hexagonal TbInO₃ in P6₃cm by optB86b-vdW → formation energy -2.7 eV/atom
rock salt ScN in Fm3̄m by revPBE → lattice constant a 4.536 Å [observed: a = 4.505 Å (NaCl type)]